Calculated properties

ordered Si<sub>0.5</sub>Ge<sub>0.5</sub> (No. 186) by GFN1-xTB (tight binding) → computed E<sub>g</sub> 0.46 eV [experimental value: Si0.5Ge0.5 (alloy, amorphous): optical gap 1.43 eV (film, hydrogenated a-Si,Ge:H, about 50 at.% Ge, magnetron sputtered, Tauc plot)]
Mg2Zn4TeSSe4 (C2/m) by HISS (remark: doubtful) → computed E<sub>g</sub> 0.54 eV
Ag<sub>2</sub>LiRhH<sub>6</sub> (No. 164) by HSE12s → computed E<sub>g</sub> 1.93 eV
Ag<sub>2</sub>CdSiSe<sub>4</sub> (No. 121), +1% uniaxial deformation along [001], cell otherwise fixed by DFT-PBEsol → computed E<sub>g</sub> 0.28 eV
TiW<sub>3</sub> (No. 71) by DFT-PBEsol → computed E<sub>g</sub> 0.00 eV
ordered Hg<sub>0.5</sub>Zn<sub>0.5</sub>Se<sub>0.5</sub>S<sub>0.5</sub> (No. 9), uniaxial [010] strain of +1.2% by DSH → computed E<sub>g</sub> 1.47 eV
AuCuSb<sub>2</sub> (No. 38) by MS-PBEl → computed E<sub>g</sub> 0.00 eV
Mg<sub>3</sub>N<sub>2</sub> (No. 167) by DD-PBE0 → computed E<sub>g</sub> 2.39 eV [experimental value: Mg3N2 (anti-bixbyite, Ia-3): band gap 2.8 eV]